DFT results

We ran DFT (r2SCAN) on AgNiLaGe2 (space group #119) and found that its shear elastic modulus is 48.0 GPa, its Young's modulus E is 124 GPa, its Poisson's ratio (μ) is 0.30, its ρ is 7.84 g/cm^3, its inverse volume compressibility is 102 GPa and its universal anisotropy is 0.14.
When Ga4Ir3NiCa2 (space group #115) is calculated with DFT (r2SCAN), the shear elastic modulus is 33.2 GPa, the Young's modulus E is 91.5 GPa, the Poisson's ratio (μ) is 0.38, the ρ is 9.33 g/cm^3, the inverse volume compressibility is 121 GPa and the universal anisotropy is 0.32.
When PtNi4Sc (space group #216) is calculated with DFT (r2SCAN), the shear elastic modulus is 94.2 GPa, the Young's modulus E is 243 GPa, the Poisson's ratio (μ) is 0.29, the ρ is 10.4 g/cm^3, the inverse volume compressibility is 193 GPa and the universal anisotropy is 0.02.
When PdV7 (space group #139) is calculated with DFT (r2SCAN), the shear elastic modulus is 66.3 GPa, the Young's modulus E is 179 GPa, the Poisson's ratio (μ) is 0.35, the ρ is 7.20 g/cm^3, the inverse volume compressibility is 203 GPa and the universal anisotropy is 0.41.